Fe5Al2Si in I4/mmm | r2SCAN meta-GGA | K0 153 GPa